Compound	Space group	System	Theory	ER of the wire-grid polarizer (WGP) at 248 nm [dB]	TM transmittance of the wire-grid polarizer at 248 nm [%]
LiZnTiVN<sub>4</sub>	No. 7	gap: G0W0, wavelength: 248, period: 100, width: 30, height: 150	Meep, on r2SCAN with the gap of G0W0@r2SCAN	47.9	42
Nb<sub>7</sub>Si<sub>2</sub>N<sub>10</sub>	No. 194	gap: HSE06, wavelength: 248, period: 100, width: 30, height: 150	Meep, on r2SCAN	50.6	41